{"compound": "Cs₂TlTaS₄", "space_group": "I-42m, #121", "method": "r²SCAN+rVV10", "heat of formation [eV per atom]": -1.26}
{"compound": "Ti₂N₂IBr", "space_group": "Pmm2, #25", "method": "r2SCAN meta-GGA", "heat of formation [eV per atom]": -1.48}
{"compound": "La₃U₂Sb₄", "space_group": "P6₃/mcm, #193", "method": "r²SCAN+rVV10", "heat of formation [eV per atom]": -0.97}
{"compound": "Li₆LaSb₃", "space_group": "R-3m, #166", "method": "r²SCAN+rVV10", "heat of formation [eV per atom]": -0.91}
{"compound": "SmZnTl", "space_group": "P6₃/mmc, #194", "method": "r2SCAN meta-GGA", "heat of formation [eV per atom]": -0.44}
{"compound": "Cs₃NiO₃", "space_group": "Cmcm, #63", "method": "r2SCAN meta-GGA", "heat of formation [eV per atom]": -1.28}
{"compound": "LuB₂O₄F", "space_group": "Amm2, #38", "method": "r2SCAN meta-GGA", "heat of formation [eV per atom]": -3.11}
{"compound": "Re₂B", "space_group": "I4/mcm, #140", "method": "r2SCAN meta-GGA", "heat of formation [eV per atom]": -0.20}
{"compound": "K₂MgCdAs₂", "space_group": "Ibam, #72", "method": "HSEsol", "heat of formation [eV per atom]": -0.65}
{"compound": "Rb₅Ca₂Y₅Se₁₂", "space_group": "Pm, #6", "method": "r²SCAN+rVV10", "heat of formation [eV per atom]": -2.06}
{"compound": "Sc₂Ir₃Si₅", "space_group": "Ibam, #72", "method": "r2SCAN meta-GGA", "heat of formation [eV per atom]": -0.93}
{"compound": "Sr₂BiFeO₆", "space_group": "C2/m, #12", "method": "r²SCAN+U", "heat of formation [eV per atom]": -2.18}